First-principles data

We ran r²SCAN + spin-orbit coupling on C<sub>15</sub>H<sub>13</sub>BrO<sub>4</sub> (space group P-1, triclinic) and found that its valence spin splitting is 0.00 meV, its valence spin splitting coefficient α is 0.00 eV Å, its conduction spin splitting is 0.00 meV and its conduction spin splitting coefficient α is 0.00 eV Å.

When SnCdAg<sub>2</sub>Te<sub>3</sub>S (space group Cm, monoclinic) is calculated with r²SCAN+rVV10, the band centre from the valence band top (filled shells, S 3p) is -3.56 eV.

When Pa<sub>2</sub>MnBiO<sub>8</sub> (space group I-4, tetragonal) is calculated with DFT-r2SCAN, the nearest neighbours (Mn–O) is 1.93 Å, the nearest neighbours (Pa–O) is 2.14 Å and the nearest neighbours (Bi–O) is 2.26 Å.

When Mn<sub>3</sub>Ag<sub>4</sub>CsCl<sub>12</sub> (space group R32, rhombohedral) is calculated with r²SCAN+U+rVV10, the field gradient Vzz (Cs) is 7.34 ×10²¹ V/m², the field gradient's asymmetry (Cs) is 0.00, the quadrupole coupling size (Cs) is 0.609 MHz, the highest NQR line (Cs) is 0.131 MHz, the field gradient Vzz (Mn) is 0.15 ×10²¹ V/m² and the field gradient's asymmetry (Mn) is 0.86.

When Ir<sub>3</sub>HfMg<sub>2</sub> (space group Cmmm, orthorhombic) is calculated with DFT-r2SCAN, the nearest neighbours (Hf–Ir) is 2.70 Å and the nearest neighbours (Mg–Ir) is 2.70 Å.

We ran DFT-r2SCAN on Sn<sub>4</sub>As<sub>3</sub>P (space group P4/mmm, tetragonal) and found that its states at the Fermi level per eV per atom of its element (Sn 5s) is 0.14, its states at the Fermi level per eV per atom of its element (Sn 5p) is 0.21, its states at the Fermi level per eV per atom of its element (As 4s) is 0.026, its states at the Fermi level per eV per atom of its element (As 4p) is 0.26 and its states at the Fermi level per eV per atom of its element (P 3p) is 0.30.

We ran r²SCAN + spin-orbit coupling on Cs3Rb2CeF9 (space group P-3m1) and found that its valence spin splitting is 0.00 meV, its valence spin splitting coefficient α is 0.00 eV Å, its conduction spin splitting is 0.00 meV and its conduction spin splitting coefficient α is 0.00 eV Å.

We ran DFT-r2SCAN on Ir<sub>3</sub>Rh<sub>3</sub>Zr<sub>2</sub> (space group Pmmm, orthorhombic) and found that its states at Fermi level with spin-orbit coupling is 0.69 per eV per atom and its cohesive energy with spin-orbit coupling is 6.53 eV/atom.